Computed values

With PBEsol (partly with r2SCAN force constants) + T-matrix and Boltzmann transport, we obtain for a substitutional antimony impurity at the gallium site in ZnInGaO4 [No. 160] (ordered model, charge +2, no free-carrier scattering, 1e20 defects/cm³) (remark: the same calculation in r2SCAN missed its lab check on dopants that give free carriers; the defect's scattering is probably a little low; the real, disordered material conducts heat much less well) a defect contribution to the mean phonon scattering rate at 1.5 THz of 1.5 ns⁻¹.
Calculations on Hf on Ga's site in zinc-blende GaSb [F-43m] (charge +1, no free-carrier scattering, 1e20 defects/cm³) with r2SCAN + T-matrix and Boltzmann transport (remark: this method missed its lab check on dopants that give free carriers; the defect's scattering is probably a little low) yield a defect contribution to the mean phonon scattering rate at 0.5 THz of 0.30 ns⁻¹, a defect contribution to the mean phonon scattering rate at 1 THz of 11 ns⁻¹, a defect contribution to the mean phonon scattering rate at 1.5 THz of 120 ns⁻¹, a defect contribution to the mean phonon scattering rate at 2 THz of 56 ns⁻¹ and a defect contribution to the mean phonon scattering rate at 3 THz of 8.5 ns⁻¹.